* tetragonal BaPRu2Si (space group I4mm), uniaxial strain ε = -3% along [001]: PBEsol average DOS within approximately ±0.2 eV of the Fermi level 0.377 states/eV per atom, energy difference ΔE with respect to the unstrained lattice 3.335 meV per atom, axial stress under uniaxial loading (tensile positive) -1.954 GPa